Simulation summary

rutile TiO2 with 2 Al for Ti and 1 O vacancy in 8 formula units, lowest arrangement found, (101) film strained 50% of the way to the lattice of IrO2, space group P1, the ideal rutile cell's axes, single domain at 0 K and fixed strain by DFT (LDA) (remark: the same calculation in r2SCAN+rVV10 missed its lab check; undoped rutile TiO2 comes out much too soft) → lowest principal static permittivity 27.9, middle principal static permittivity 35.0, highest principal static permittivity 68.5
rutile-type TiO₂–SiO₂ superlattice with (100) interfaces, 3/3 cation-layer stacking, stress-free P2/m structure, axes of ideal rutile, monodomain, clamped-cell response at 0 K by DFT-PBEsol (remark: the same calculation in r2SCAN+rVV10 missed its lab check; undoped rutile TiO2 comes out much too soft) → lowest principal static permittivity 23.0, middle principal static permittivity 33.7, highest principal static permittivity 107
(Sc, V) co-doped rutile TiO₂ with 1 Sc and 1 V on Ti sites in 8 formula units, most stable configuration found, fully relaxed cell, P1 symmetry, parent rutile axes a ≤ b, monodomain response at 0 K and fixed strain by DFT (LDA) (remark: the same calculation in r2SCAN+rVV10 missed its lab check; the cell is polar, so this may be a frozen ferroelectric's response; undoped rutile TiO2 comes out much too soft) → lowest principal static permittivity 52.0, middle principal static permittivity 65.4, highest principal static permittivity 79.9
Ruddlesden-Popper phase Ba₃Zr₂O₇, monodomain epitaxial (001) film, misfit strain 0%, I4/mmm symmetry, a ≤ b in the ideal RP setting, at 0 K and constant strain by r²SCAN+rVV10 with PBEsol's Born charges and ε∞ (remark: not checked against measurements; functionals give different space groups) → lowest principal static permittivity 23.8, middle principal static permittivity 42.3, highest principal static permittivity 42.5
perovskite SrTiO3 with 1 La for Sr and 1 Al for Ti in 4 formula units, lowest arrangement found, (111) film clamped to the lattice of SrRuO3, space group P1, pseudocubic axes a ≤ b ≤ c, single domain at 0 K and fixed strain by DFT-PBEsol (remark: the same calculation in r2SCAN+rVV10 missed its lab check; functionals disagree on how polar it is; for one orientation of the dopants; the cell is polar, so this may be a frozen ferroelectric's response; omits the quantum motion that keeps real SrTiO3 non-polar) → lowest principal static permittivity 78.4, middle principal static permittivity 122, highest principal static permittivity 192
perovskite-phase SrSnO₃, epitaxial (001) film, in-plane biaxial strain of +1%, orthorhombic Pnma, pseudocubic a ≤ b, monodomain, 0 K, strain held fixed by DFT-PBEsol (remark: not checked against measurements) → lowest principal static permittivity 16.5, middle principal static permittivity 17.5, highest principal static permittivity 19.0
bismuth-doped TiO₂ anatase (2 Bi in place of titanium and 1 vacant oxygen site in 8 formula units), most stable of the configurations tested, unstressed P-1 structure, axes as in ideal anatase with a ≤ b, single-domain constant-strain values at 0 K by DFT (LDA) (remark: the same calculation in r2SCAN+rVV10 missed its lab check; the anatase cell is probably only metastable) → lowest principal static permittivity 20.8, middle principal static permittivity 27.1, highest principal static permittivity 57.7
rutile TiO₂ with 2 Al_Ti and 1 V_O per 12-f.u. cell, one quasi-random cell, stress-free, space group P1, the ideal rutile cell's axes a ≤ b, single domain at 0 K and fixed strain by DFT-PBEsol (remark: the same calculation in r2SCAN+rVV10 missed its lab check; the cell is polar, so this may be a frozen ferroelectric's response; undoped rutile TiO2 comes out much too soft) → lowest principal static permittivity 73.8, middle principal static permittivity 206, highest principal static permittivity 268
TiO₂ in the rutile structure with Sn occupying 7 of the Ti sites in 8 formula units, one quasi-random cell, stress-free, space group Immm, the ideal rutile cell's axes a ≤ b, single domain at 0 K and fixed strain by DFT-PBEsol (remark: the same calculation in r2SCAN+rVV10 missed its lab check; undoped rutile TiO2 comes out much too soft) → lowest principal static permittivity 14.5, middle principal static permittivity 18.1, highest principal static permittivity 20.0
Ga-substituted CaTiO₃ perovskite (2 Ga replacing Ti, 1 O vacancy, 8-f.u. cell), most stable configuration found, fully relaxed, Pm symmetry, pseudocubic a ≤ b ≤ c, clamped single-domain values at 0 K by DFT-PBEsol (remark: the same calculation in r2SCAN+rVV10 missed its lab check; functionals disagree over twofold along one direction; the cell is polar, so this may be a frozen ferroelectric's response; r2SCAN+rVV10 overestimates undoped CaTiO3's permittivity) → lowest principal static permittivity 82.2, middle principal static permittivity 87.7, highest principal static permittivity 309
anatase-phase TiO₂ in which 1 Sr and 2 Ta replace Ti atoms in a cell of 16 formula units, lowest-energy arrangement identified, zero stress, space group C2, ideal anatase setting with a ≤ b, monodomain, clamped (constant-strain) response at 0 K by DFT (LDA) (remark: the same calculation in r2SCAN+rVV10 missed its lab check) → lowest principal static permittivity 25.1, middle principal static permittivity 45.9, highest principal static permittivity 48.2
rutile TiO2 with 2 Al for Ti and 1 O vacancy in 8 formula units, lowest arrangement found, (101) film at 0% biaxial strain, space group Cm, the ideal rutile cell's axes, single domain at 0 K and fixed strain by DFT-PBEsol (remark: the same calculation in r2SCAN+rVV10 missed its lab check; undoped rutile TiO2 comes out much too soft) → lowest principal static permittivity 28.2, middle principal static permittivity 29.4, highest principal static permittivity 78.4
TiO₂ in its rutile form, (111) film strained 25% of the way to the lattice of SnO2, space group C2, the ideal rutile cell's axes a ≤ b, single domain at 0 K and fixed strain by r²SCAN+rVV10 with PBEsol's Born charges and ε∞ (remark: this method missed its lab check; its symmetry isn't settled; undoped rutile TiO2 comes out much too soft) → lowest principal static permittivity 225, middle principal static permittivity 228, highest principal static permittivity 730
Ruddlesden-Popper phase Sr₄Hf₃O₁₀, stress-free, space group P21/c, the ideal Ruddlesden-Popper cell's axes a ≤ b, single domain at 0 K and fixed strain by DFT-PBEsol (remark: the Ruddlesden-Popper cell can't hold tilts that may lower it) → lowest principal static permittivity 20.1, middle principal static permittivity 25.7, highest principal static permittivity 32.9
perovskite-phase SrHfO₃, orthorhombic Pnma, pseudocubic axes a ≤ b ≤ c, single domain at 0 K, cell clamped at its zero-stress geometry by DFT (LDA) → lowest principal static permittivity 25.7, middle principal static permittivity 28.4, highest principal static permittivity 29.2
rutile TiO₂ with 1 Ti replaced by Bi and 1 O by F in a supercell of 8 formula units, single-domain Cm phase, lowest-energy configuration sampled, clamped at its stress-free lattice, 0 K, parent rutile axes ordered a ≤ b by DFT (LDA) (remark: the same calculation in r2SCAN+rVV10 missed its lab check; undoped rutile TiO2 comes out much too soft) → lowest principal static permittivity 28.8, middle principal static permittivity 62.3, highest principal static permittivity 65.7
rutile TiO₂ with 1 Ti replaced by Pb and 2 O by F in a supercell of 8 formula units, lowest-energy ordering found, stress-free Imm2 structure, ideal rutile setting with a ≤ b, clamped single-domain response at 0 K by DFT-PBEsol (remark: the same calculation in r2SCAN+rVV10 missed its lab check; undoped rutile TiO2 comes out much too soft) → lowest principal static permittivity 15.0, middle principal static permittivity 36.3, highest principal static permittivity 57.9
perovskite-type BaTiO₃ in which hafnium replaces 2 of the titanium atoms in 8 formula units, one quasi-random cell, stress-free, space group Cm, pseudocubic axes a ≤ b ≤ c, single domain at 0 K and fixed strain by DFT (LDA) (remark: the same calculation in r2SCAN+rVV10 missed its lab check; the cell is polar, so this may be a frozen ferroelectric's response) → lowest principal static permittivity 28.6, middle principal static permittivity 58.3, highest principal static permittivity 64.7
Ruddlesden-Popper phase Sr₃Zr₂O₇, stress-free, space group Cmc21, the ideal Ruddlesden-Popper cell's axes a ≤ b, single domain at 0 K and fixed strain by DFT (LDA) (remark: not checked against measurements) → lowest principal static permittivity 18.0, middle principal static permittivity 26.4, highest principal static permittivity 32.2
Ga/F co-doped BaTiO₃ perovskite (1 Ga replacing Ti and 1 F replacing O per 8 f.u.), lowest-energy ordering found, stress-free Cm structure, pseudocubic setting with a ≤ b ≤ c, clamped single-domain response at 0 K by DFT (LDA) (remark: the same calculation in r2SCAN+rVV10 missed its lab check; a very soft mode makes the permittivity uncertain along one axis; functionals disagree over twofold along one direction; the cell is polar, so this may be a frozen ferroelectric's response) → lowest principal static permittivity 34.4, middle principal static permittivity 333, highest principal static permittivity 540
Mg/La co-doped SrHfO₃ perovskite (1 Mg replacing Hf and 2 La replacing Sr per 8 f.u.), most favorable arrangement found, cell and ions relaxed, space group P1, pseudo-cubic axes with a ≤ b ≤ c, monodomain fixed-strain response at 0 K by DFT (LDA) (remark: the same calculation in r2SCAN+rVV10 missed its lab check) → lowest principal static permittivity 25.6, middle principal static permittivity 25.8, highest principal static permittivity 29.2
TiO₂ in its rutile form, (110) film strained 50% of the way to the lattice of IrO2, space group Cmm2, the ideal rutile cell's axes a ≤ b, single domain at 0 K and fixed strain by DFT-PBEsol (remark: the same calculation in r2SCAN+rVV10 missed its lab check; the cell is polar, so this may be a frozen ferroelectric's response; undoped rutile TiO2 comes out much too soft) → lowest principal static permittivity 99.3, middle principal static permittivity 116, highest principal static permittivity 144
perovskite SrTiO3 with 1 Mg for Sr in 8 formula units, stress-free, space group Amm2, pseudocubic axes a ≤ b ≤ c, single domain at 0 K and fixed strain by DFT-PBEsol (remark: the same calculation in r2SCAN+rVV10 missed its lab check; the cell is polar, so this may be a frozen ferroelectric's response; omits the quantum motion that keeps real SrTiO3 non-polar) → lowest principal static permittivity 36.2, middle principal static permittivity 62.4, highest principal static permittivity 194
rutile TiO₂ with 1 Ba_Ti and 1 V_O per 8-f.u. cell, single-domain Cm phase, lowest-energy configuration sampled, clamped at its stress-free lattice, 0 K, parent rutile axes ordered a ≤ b by r²SCAN+rVV10 with PBEsol's Born charges and ε∞ (remark: this method missed its lab check; the rutile cell is partly reconstructed; undoped rutile TiO2 comes out much too soft) → lowest principal static permittivity 11.9, middle principal static permittivity 28.6, highest principal static permittivity 36.9